Computed values

formula & case & theory & E_vac − E_CBM [eV] \\
\hline
BN & sheet & HSE06 & 0.95 \\
MoW₃S₈ & 2D sheet & LDA & 4.10 \\